DFT results

According to DFT-r2SCAN, the (31$\bar{3}$) face of monoclinic Ag$_5$Li$_5$Mg$_2$ [C2/m] has a γ$_{surf}$ of 0.75 J m⁻².
According to derived from AMSET without the carriers' screening of phonons (r²SCAN's bands fitted to HSE06's, with spin-orbit coupling), and from the phonons' Boltzmann equation (r²SCAN), tetragonal BeGeP$_2$ [I$\bar{4}$2d] has a peak n-type ZT at 600 K with the lattice thermal conductivity scaled from 300 K of 0.065.
At the DFT-r2SCAN level, monoclinic Hf$_4$N$_3$ [C2/m] shows a V/N of 13.2 A^3/atom.
According to DFT-r2SCAN, TaFePt6 [P4/mmm] has a rigidity modulus of 96 GPa and an elastic modulus (E) of 255 GPa.
At the G0W0 from r²SCAN (with r²SCAN's spin-orbit coupling added) level, tetragonal BaHfN$_2$ [P4/nmm] shows a computed min. direct gap (G0W0, incl. SOC) of 2.42 eV and a computed E$_g$,dir − E$_g$ (G0W0+SOC) of 0.00 eV.
At the DFT-r2SCAN level, Mg4V2O9 [P-3c1] shows a calculated density of 3.83 g/cm^3, an energy relative to the most stable decomposition products of 70 meV/atom and a cohesive energy E$_c$ of 5.57 eV per atom.
At the DFT-r2SCAN level, hexagonal Fe$_3$MnNb$_2$ [P6$_3$/mmc] shows a rigidity modulus of 90 GPa and an elastic modulus (E) of 229 GPa.
According to DFT-HSE06, Ra4Hf3TiO12 [P4/mmm] has an E$_f$ of -3.28 eV per atom.
At the r²SCAN+rVV10 level, orthorhombic NiPdTe [Pnma] shows a spin polarization P of the electric current (P < 0 for minority spin) of 0.00 %, a v$_F$ (rms) of 3.98 10⁵ m/s, a minimum directional plasma frequency of 3.12 eV, a product of bulk resistivity and electron mean free path of 17.2 10⁻¹⁶ Ω m², a resistivity times electron mean free path along the axis where the product is smallest of 12.5 10⁻¹⁶ Ω m² and a resistivity times electron mean free path along the axis where the product is largest of 23.6 10⁻¹⁶ Ω m².
At the DFT-r2SCAN level, the (010) face of monoclinic Al$_2$BrGaGe$_3$Na$_4$O$_{12}$ [Cc] shows a γ$_{surf}$ of 0.94 J m⁻².
According to DFT-r2SCAN, hexagonal Ge$_3$Nb$_2$Zr$_3$ [P6$_3$/mcm] has a calculated density of 7.56 g/cm^3, an energy relative to the most stable decomposition products of 19 meV/atom, a cohesive energy E$_c$ of 6.00 eV per atom and a Fermi-level density of states of 0.56 per eV per atom.
According to r²SCANh, wulfenite (PbMoO4) [I41/a] has a computed minimum direct band gap of 3.87 eV, a computed band-gap energy (incl. SOC) of 3.57 eV, a calculated density of 6.82 g/cm^3 and an energy relative to the most stable decomposition products of -86 meV/atom. In experiments on it, the density is 6.8 g/cm³ (wulfenite, specific gravity).
According to G0W0 from r²SCAN, orthorhombic La$_4$P$_3$S [Cmmm] has a τ$_e$ at 2 eV (G₀W₀) of 12.2 fs, a λ$_{IMFP}$ of electrons at an energy of 2 eV (G0W0) of 1.7 nm, a λ$_{IMFP}$ of electrons at an energy of 5 eV (G0W0) of 0.7 nm, a G0W0 quasiparticle lifetime of holes 2 eV below the Fermi level of 12.3 fs and a hole λ$_{inel}$ (2 eV, G₀W₀) of 2.95 nm.
According to DFT-r2SCAN, Mg2CdSe3 [Cmc21] has an E$_f$ of -1.24 eV per atom.
According to G0W0 from r²SCAN, AgCdInS3 [C2221] (start: r²SCAN, carriers: holes) has a G0W0 hole effective mass along the lightest direction of 0.89 m_0, a G₀W₀ quasiparticle hole mass in the direction of largest mass of 1.12 m_0, an assured hole density-of-states effective mass (G0W0) of 1.20 m_0, a G0W0 Fermi surface complexity factor for holes of 1.3 and an assured Fermi surface complexity factor for holes from G0W0 of 1.3.
According to DFT-PBEsol, orthorhombic Be$_2$MgTe$_3$ [Imm2] has a compression modulus of 51 GPa.